At the r2SCAN+rVV10//rev-vdW-DF2 level, the dissociation step cyclo[CH(O)CHCHCHCHCH]_ads → C$_{6}$H$_{6}$_ads + O_ads on the Ru(10-11) slab (remark: the same calculation in rev-vdW-DF2 missed its lab check) shows an intrinsic activation energy of the surface step, from the adsorbed reactant of 0.53 eV.
According to r2SCAN on HSE06 geometries, a Si interstitial ($\mathrm{Si_{i}}$) in beta-carborundum (3C polytype, charge +1, spin 1/2, about Cs symmetry, nucleus: C with 4 Si at 1.85 to 1.90 Å, 4.25 Å from the atom with the most spin, mean of 2 alike) (remark: this charge is never the stable one; the state is in doubt; in a test radical the isotropic part was over 25% off the all-electron value) has an A$_{iso}$(¹³C) of 33.4 MHz and a ¹³C anisotropic hyperfine parameter b (A∥ = a + 2b) of 1.92 MHz.
At the HSE06 on r2SCAN geometries level, an O atom (bonded to 2 In and 1 Ga; 3.20 Å from the defect) at an O vacancy (charge 0; the missing O was bonded to 2 In and 2 Zn; nearest metals In at 1.8 Å, In at 2.2 Å, Zn at 2.4 Å, Zn at 3.0 Å and Zn at 3.4 Å) in a-InGaZnO (In:Ga:Zn = 1:1:4) (remark: such values missed their lab check; a learned potential made the glass; it may ionize in a larger cell) shows a ¹⁷O QCC (C_Q) of 4.76 MHz.
According to rev-vdW-DF2, SF$_{6}$ adsorbed on Mo(110)-(2×1)-O with 0.5 ML O in threefold hollows (coverage 0.89 per nm², intact) (remark: not checked against measurements; at best metastable, as a reacted form is lower in r2SCAN+rVV10) has an energy of adsorption, negative when adsorption is favorable of -0.23 eV.
At the collision-limit rate theory on ωB97M-V//ωB97X-D3(BJ) level, the metathesis reaction TaCl$_{5}$ + AlI$_{3}$ → TaCl$_{4}$I + AlClI$_{2}$ in the gas phase (remark: not checked against measurements; no saddle was found, and the real rate may be far lower) shows a log10 rate constant (upper bound, cm3 molecule-1 s-1, 100 °C, high-P limit) of -10.0, a log10 rate constant (upper bound, cm3 molecule-1 s-1, 200 °C, high-P limit) of -9.9, a log10 rate constant (upper bound, cm3 molecule-1 s-1, 300 °C, high-P limit) of -9.8 and a log10 rate constant (upper bound, cm3 molecule-1 s-1, 400 °C, high-P limit) of -9.8.
According to PBE0-D3(BJ)/SMD//B3LYP-D4, the aqueous cleavage of the In-O bond of In(OH)2(H2O)-OGa(OH)2(H2O) (a cluster model of an oxide of In, Ga, Zn or Sn, such as IGZO or ITO) by HF (3 further explicit waters, etchant at 1 mol/L, a path on which the metal first binds the new group) (remark: this method missed its lab check; includes the metal's uptake of water; the metal may hold too few waters; forms with a further bridge, which can be much lower, were left out) has a G(reactant complex) − G(separated reactants) at 25 °C of -58.0 kJ/mol, a free energy ΔG at 25 °C of the first activated complex, in which In-F forms as In-O breaks, taking the separated reactants as zero of -17.3 kJ/mol, a relative Gibbs energy ΔG of the intermediate (bond uncleaved, incoming non-water group bound to the metal, 25 °C, separated reactants as zero) of -64.8 kJ/mol, a ΔG$_{TS2}$ relative to the free reactants (In-O breaking, T = 25 °C) of -30.3 kJ/mol and a G(product complex) − G(separated reactants) at 25 °C of -44.5 kJ/mol.
At the PBE0-D3(BJ)//ωB97X-D3(BJ) level, the gas-phase dissociative electron attachment e⁻ + AsH2(OMe) → AsH2 + OCH3⁻ (remark: not checked against measurements) shows a 0 K thermochemical threshold energy of 1.28 eV.
At the PBEsol ΔSCF on r2SCAN geometries level, an O atom (bonded to 3 Al at 1.75 to 1.85 Å; 3.2 Å into the amorphous Al2O3 from the electrode's outer plane) in a stack of amorphous Al$_{2}$O$_{3}$ sandwiched between two Mo(110) electrodes (remark: atoms' shifts narrowly missed their lab check; one small model of the interface; the stack has a lower, rebuilt form; the shift's zero is unsure by a few tenths of an eV) shows an O 1s binding energy shift relative to the average in amorphous Al$_{2}$O$_{3}$ at 3 to 5.5 Å from the metal of -0.21 eV, an O 1s BE shift excluding final-state screening, referenced to the mean line of the amorphous Al$_{2}$O$_{3}$ region 3 to 5.5 Å from the metal of -0.50 eV and an O 1s binding-energy shift due to final-state effects (reference: average line in amorphous Al$_{2}$O$_{3}$, 3 to 5.5 Å from the metal) of 0.29 eV.
At the r2SCAN+rVV10 level, one HCl molecule in CH$_{2}$-bridged OSG (SiCOH) with CH$_{2}$ at 25% of the bridging sites (modeled as Si$_{32}$C$_{16}$O$_{48}$H$_{32}$) (at one cell's bottleneck, in a ring of 9 Si, 3 C and 6 O atoms, centred 2.11 Å from the nearest atom of the undisturbed glass, closest contact H to O 1.87 Å) (remark: the glass is a bond-switching model; the top is approximate, as no saddle converged) shows a hop distance over the barrier of 6.0 angstrom, a max. net displacement of a matrix atom in the diffusion jump of 1.6 angstrom, a barrier height of that single hop above the higher of its two minima, at coarser numerical settings of 0.60 eV and a single-hop migration barrier from the deeper site (coarser settings) of 0.89 eV.
According to ωB97M-V without VV10//ωB97X-D3(BJ), gaseous CdS (name: cadmium monosulfide) has a molecular dipole moment of 6.50 D.
According to DLPNO-CCSD(T)/CBS//B3LYP-D4 plus ωB97M-V/SMD solvation, the aqueous reaction NH2OH + Si(OH)2(SiH3)2 → Si(OH)2(ONH2)(SiH3) + SiH4 (undissociated molecules at 1 mol/L in pure water, no explicit solvent) (remark: checked against only a few measurements) has a ΔG of reaction (25 °C) of -112.3 kJ/mol.
According to rev-vdW-DF2, atomic H adsorbed on Co/Si-terminated CoSi(100) precovered with 20.5 Co per nm² (1.17 nm² cell) has a net Bader charge of the adsorbate of -0.29 e, a ΔΦ$_{ads}$ of -0.02 eV and an ω$_{max}$ of the adsorbate (harmonic) of 1176 cm^-1.
According to CCSD(T)//ωB97X-D3(BJ), gaseous TaMeCl3 (name: trichloro(methyl)tantalum) (remark: not checked against measurements) has a first vertical ionization energy of 7.24 eV, an adiabatic IE of 6.81 eV and a vertical electron affinity of 1.10 eV.
According to r2SCAN+rVV10, 6.25 cat.% La-doped tetragonal ZrO$_{2}$ (P42/nmc) with 1.56% compensating plus 1.56% uncompensated vacancies on the O sites (stress-free, one quasi-random Zr30La2O62 cell) (remark: this method missed its lab check) has an energy relative to the polar o-phase (Pca2_1) of -6.5 meV per formula unit.
According to transition-state theory on r2SCAN+rVV10, the reaction O-H* + Hf(NMe2)4 → O-Hf(NMe2)3* + HNMe2 (Hf(NMe2)4 = tetrakis(dimethylamido)hafnium) at a full inhibitor layer of bis(dimethylamino)dimethylsilane (bound by SiMe2(NMe2)2 + H* → SiC4H12N* + C2H7N; 2.0 per nm²) on beta-Si$_{3}$N$_{4}$ (0001) with 6.0 OH and 6.0 NH groups per nm² (1.50 nm² cell, gas at 10 Pa) (remark: not checked against measurements; a higher saddle may lie on the way; from a constrained structure, not a true saddle; the slab has a lower form; with estimated vibrations) has an Arrhenius activation energy of the reaction from the adsorbed state at 250 °C of 2.17 eV, a log10 A (s⁻¹), reaction from the adsorbed state, 250 °C of 12.4, a log10(k/s⁻¹) from the adsorbed state at 250 °C of -8.5 and a log10 of the fraction of impinging molecules that react at 250 °C of -23.2.
According to ωB97M(2)//PBE0-D3(BJ), the gas-phase reaction PH2(NEtMe) → PH3 + MeN=CHMe (remark: not checked against measurements) has a one-step enthalpic barrier at 298 K of 338.9 kJ/mol.